{"compound": "tetragonal perovskite NbKO3", "method": "DFT-r2SCAN", "lattice parameter along the a axis [angstrom]": 3.976, "c [angstrom]": 4.107, "lab value": "a = 3.997 Å (tetragonal perovskite)"}
{"compound": "Pt3Ti2S5Se5", "space_group": "P1", "system": "tantalum at the titanium position (next to 3 S and 3 Se), substituted fraction x = 1/4", "method": "r2SCAN+D3(BJ)", "lattice parameter along the a axis [angstrom]": 3.561, "b [angstrom]": 8.376, "c [angstrom]": 10.96, "mean dopant–neighbour distance over the 6 closest atoms [angstrom]": 2.515, "change in cell volume per atom [%]": 0.104}
{"compound": "Y2CaO4", "space_group": "Fd-3m", "system": "vanadium at the yttrium position, substituted fraction x = 1/16", "method": "DFT-r2SCAN", "lattice parameter along the a axis [angstrom]": 9.545, "mean dopant–neighbour distance over the 6 closest atoms [angstrom]": 2.096, "change in cell volume per atom [%]": -1.724}
{"compound": "CrAs2", "space_group": "Pnn2", "system": "germanium at the arsenic position, substituted fraction x = 1/24", "method": "DFT-r2SCAN", "lattice parameter along the a axis [angstrom]": 5.451, "b [angstrom]": 6.378, "c [angstrom]": 3.066, "mean dopant–neighbour distance over the 4 closest atoms [angstrom]": 2.539, "change in cell volume per atom [%]": 0.097}